First-principles data

Within r2SCAN, calcium iridium silicide (Ca2IrSi2) [P4/mbm] is found to have a total DOS at the Fermi energy calculated with SOC of 0.32 per eV per atom and a spin-orbit-corrected cohesive energy E_coh of 4.66 eV per atom.
Within r2SCAN+rVV10, La8P3OTe4 [R-3m] is found to have a real part of the dielectric function at 633 nm of 4.8 and an imaginary part of the dielectric constant at a wavelength of 633 nm of 2.4.
Within r2SCAN+rVV10, C8H12N2O6 [P21/c] is found to have an average Bader volume of C of 7.5 Å3, an average Bader volume of H of 4.0 Å3, an average Bader volume of O of 16.7 Å3 and an average Bader volume of N of 14.1 Å3.
Within r2SCAN+U, rubidium cerium indium chloride (RbCeIn2Cl6) [R3] is found to have an average QTAIM charge of Rb of 0.88 e, an average QTAIM charge of Ce of 2.09 e, an average QTAIM charge of In of 0.80 e and an average QTAIM charge of Cl of -0.76 e.
YCo2Ge2 [I4/mmm] was studied in r2SCAN, where its Ge 4p orbital occupancy per atom equals 3.1 and its occupied Ge 4p band center relative to the Fermi level equals -3.60 eV.
Within r2SCAN, yttrium nickel silicide (YNi2Si) [Pnma] is found to have an average QTAIM charge of Y of 1.65 e, an average QTAIM charge of Ni of -0.67 e and an average QTAIM charge of Si of -0.31 e.
Within r2SCAN+rVV10, C16H12ClNOS [P-1] is found to have an energy separation between the two highest valence bands of 0.16 eV.
Within r2SCAN, lanthanum gold nitride (La6AuN) [R-3] is found to have a magnetization M of 0.24 μB/atom.
Within r2SCAN+rVV10, cesium rhenium bromide (Cs2ReBr6) [Fm-3m] is found to have an electric field gradient (EFG) Vzz at cesium nuclei of 0.039 ×10²¹ V/m², a quadrupole asymmetry parameter for cesium of 0.00, a modulus of the cesium nuclear quadrupole coupling e²Qq/h of 0.0033 MHz, a maximum cesium nuclear quadrupole resonance (NQR) frequency of 0.0007 MHz, an electric field gradient (EFG) Vzz at bromine nuclei of 32.1 ×10²¹ V/m² and a quadrupole asymmetry parameter for bromine of 0.01.
silver indium fluoride (AgInF4) [Cmmm] was studied in r2SCAN shifted to the HSE06 gap, where its absorption threshold for vertical transitions at α = 1 μm⁻¹ equals 3.42 eV, its calculated absorption onset energy minus bandgap equals 0.50 eV, its absorption threshold for vertical transitions at α = 10 μm⁻¹ equals 6.39 eV, its direct contribution to the absorption coefficient at 589 nm equals 0.00 per μm and its limiting efficiency of a 0.5-micrometre-thick solar cell based on the direct absorption spectrum equals 2.0 %.
Nb2Rh3Ir3 [Pmmm] was studied in r2SCAN, where its ρλ product along the least favorable axis equals 13.4 ×10⁻¹⁶ Ω m².
nickel gold silicide (Ni3AuSi6) [R-3m] was studied in r2SCAN, where its incompressibility equals 165 GPa.
Rb3K2US6 [C2/m] was studied in r2SCAN+rVV10, where its nearest-neighbour U–S distance equals 2.56 Å, its nearest-neighbour K–S distance equals 3.16 Å and its nearest-neighbour Rb–S distance equals 3.22 Å.
La2C2O [C2/c] was studied in r2SCAN, where its hyperbolic bandwidth equals 1.02 eV and its mean imaginary dielectric constant ε₂ due to interband transitions at wavelengths of 800 to 2500 nm equals 15.
In experiments on Bi2O3 (α, P21/c), the Debye temperature is 316 K. Within r2SCAN, ε-Bi2O3 is found to have a bulk-to-shear modulus ratio of 1.09, a compressional wave velocity of 2.69 km/s, a transverse elastic wave velocity vt of 1.73 km/s, a Debye velocity of 1.90 km/s, a θ_Debye of 215 K and a theoretical minimum κL of 0.50 W m⁻¹ K⁻¹.
Within r2SCAN, the Pt-Au compound Pt5Au [P4/mmm] is found to have a heat of formation of 0.03 eV per atom.
Within r2SCAN, LaSc4Pd5 [P4/mmm] is found to have an average QTAIM charge of La of 1.21 e, an average QTAIM charge of Sc of 1.60 e and an average QTAIM charge of Pd of -1.52 e.
La5ZnSi3 [P-62m] was studied in r2SCAN, where its heat of formation equals -0.56 eV per atom.
Within r2SCAN, the Nb-V-Pt compound Nb14VPt [P4/mmm] is found to have a Nb 4d orbital occupancy per atom of 4.2, an occupied Nb 4d band center relative to the Fermi level of -1.76 eV, a V 3d orbital occupancy per atom of 3.8, an occupied V 3d band center relative to the Fermi level of -1.38 eV, a Pt 5d orbital occupancy per atom of 8.7 and an occupied Pt 5d band center relative to the Fermi level of -4.19 eV.
the Fe-Co-Pt compound Fe3Co4Pt [P4/mmm] was studied in r2SCAN, where its Drude plasma energy ħΩ_p equals 5.98 eV, its Fermi velocity vF (rms) equals 5.48 ×10⁵ m/s, its ρ0λ product equals 10.2 ×10⁻¹⁶ Ω m², its minimum plasma frequency equals 5.85 eV, its maximum plasma frequency equals 6.23 eV and its ρλ product along the best axis equals 9.75 ×10⁻¹⁶ Ω m².
Within r2SCAN, the Ni-Cu compound NiCu [P4/nmm] is found to have an incompressibility of 189 GPa.
Within r2SCAN+rVV10, C12H13N3O3 [P-1] is found to have a conduction-band effective mass at 9° from the c axis of 12 m_e and an effective mass of conduction electrons along a direction inclined 9° to the reciprocal lattice vector a* of 25 m_e.
Within r2SCAN+rVV10, Au3NbTe2Se2 [Cmm2] is found to have an incompressibility of 36 GPa.
Within r2SCAN, Ba2Ag3In4Ge [P-4m2] is found to have an electric field gradient (EFG) Vzz at barium nuclei of -3.80 ×10²¹ V/m², a quadrupole asymmetry parameter for barium of 0.62, a modulus of the barium nuclear quadrupole coupling e²Qq/h of 21.7 MHz, a maximum barium nuclear quadrupole resonance (NQR) frequency of 11.5 MHz, an electric field gradient (EFG) Vzz at germanium nuclei of -7.97 ×10²¹ V/m² and a quadrupole asymmetry parameter for germanium of 0.00.
Within r2SCAN, LiBaLaTeO6 [F-43m] is found to have a Te 5s orbital occupancy per atom of 0.7, a centroid of the occupied Te 5s PDOS (E_VBM = 0) of -8.67 eV, a Te 5p orbital occupancy per atom of 1.2, a centroid of the occupied Te 5p PDOS (E_VBM = 0) of -4.85 eV, an O 2p orbital occupancy per atom of 5.1 and a centroid of the occupied O 2p PDOS (E_VBM = 0) of -1.90 eV.
Within r2SCAN, Nb2InB [R-3m] is found to have a modulus of the indium nuclear quadrupole coupling e²Qq/h of 450 MHz, a maximum indium nuclear quadrupole resonance (NQR) frequency of 75.0 MHz and an electric field gradient (EFG) Vzz at boron nuclei of 0.04 ×10²¹ V/m².
barium gold arsenide (Ba3Au4As4) [C2/m] was studied in HSE06, where its calculated Eg^SOC equals 0.00 eV.
Within r2SCAN, the Zr-Zn compound ZrZn7 [P4/mmm] is found to have an electric field gradient (EFG) Vzz at zirconium nuclei of 1.85 ×10²¹ V/m², a quadrupole asymmetry parameter for zirconium of 0.00, a modulus of the zirconium nuclear quadrupole coupling e²Qq/h of 7.87 MHz and a maximum zirconium nuclear quadrupole resonance (NQR) frequency of 2.36 MHz.
NbPdSi [P21/m] was studied in r2SCAN, where its bare Drude plasma energy equals 2.04 eV, its minimum unscreened plasma energy over polarizations equals 1.81 eV, its lowest plasmon energy equals 19.55 eV, its total solar absorptance of an opaque surface equals 46 %, its visible transmittance T_vis at a film thickness of 10 nm equals 20 % and its hyperbolic bandwidth equals 0.00 eV.
Ru4PtGa5 [P4/mmm] was studied in r2SCAN, where its magnetisation μ0M equals 0.030 T and its spin polarization ratio at the Fermi level equals -13 %.
TaAsO4 [Pc] was studied in HSE06, where its calculated smallest direct band-gap energy Eg,dir equals 4.11 eV, its calculated Eg^SOC equals 3.87 eV and its calculated min. direct gap (incl. SOC) equals 4.06 eV.
scandium gold silicide (ScAuSi) [P-62m] was studied in r2SCAN, where its scandium 3d density of states at the Fermi energy per eV per scandium atom equals 0.43, its gold 5d density of states at the Fermi energy per eV per gold atom equals 0.046 and its silicon 3p density of states at the Fermi energy per eV per silicon atom equals 0.12.